Task: estimate the HSE06 result for ZnCu4La5 [#123].
Answer: theoretical energy gap 0.00 eV

Q: What does HSE06 give for Zn5Mn2 [#15] (remark: not the ground state)?
A: The theoretical energy gap is 0.00 eV.

Q: What does r2SCAN+SOC give for BiTlLiCs [#160] (remark: doubtful: the gap is so narrow that the bands may be crossed or inverted)?
A: The theoretical energy gap is 0.10 eV.

Task: estimate the HISS result for the (1 1 0) Nb2Hf2CN3 surface [#10] (10.7 Å thick).
Answer: theoretical energy gap 0.00 eV